According to optB86b-vdW, Rh substituting for Cu in 2H-CuAlO2 (P63/mmc) (12.5% Rh) has a calculated widest gap near the Fermi level of 1.122 eV and a calculated gap between filled and empty levels of 0.000 eV.